Calculated properties

Compound; Symmetry; Case; Theory; Remark; Electron band mass [m0]
CsSr₂O₆I; R3; -; r2SCAN meta-GGA; doubtful: two programs disagree under PBEsol; 0.62
Al₂Se₂S₃; C2/m; -; rev-vdW-DF2; -; 0.27
Cd₂Si₂AsP₃; C2; -; DFT (PBEsol); -; 0.34
BaSr₂Si₃O₉; R3m; -; TASK; -; 0.47
4H-AgI; P63mc; sheet, 4 layers; r2SCAN+D3(BJ); -; 0.31
CdIn₂GeN₄; I-42m; -; r2SCAN meta-GGA; -; 0.06
BaScAuS₃; Cmcm; -; HISS; -; 0.84
Hg2MgCd5Te8; Pm; -; HSE06 hybrid DFT; -; 0.08
Ta₂SnO₆; C2/m; -; r2SCAN meta-GGA; -; 0.97
SnPt₂Se₆; P-31m; -; r2SCAN+D3(BJ); doubtful; 0.57
ZnAlPS; R3m; -; DFT-LDA; -; 0.19
Te2Se; R3m; sheet, 1 layer; r2SCAN+D3(BJ); -; 0.11
Sc₂Ag₂SnS₆; C2/m; -; r2SCAN+rVV10; -; 0.56
LiTaCoAl; F-43m; -; r2SCAN meta-GGA; -; 3.20
SrCaZnN₂; I4mm; -; r2SCAN meta-GGA; -; 0.38
CdSr₃CaO₅; Cm; -; r2SCAN meta-GGA; -; 0.41